Simulation summary

Task: estimate the r2SCAN+rVV10 shifted to the HSE06 gap result for InScSe₂ in R3m.
Answer: refractive index at 589 nm (across c) 3.73 and refractive index at 589 nm (along c) 4.16

Task: estimate the r2SCAN+rVV10 shifted to the HSE06 gap result for C₂H₆BaN₈O₄ in C2/c.
Answer: refractive index at 589 nm (along b) 1.57, refractive index at 589 nm (at 27° from c) 1.78 and refractive index at 589 nm (at 44° from a) 1.84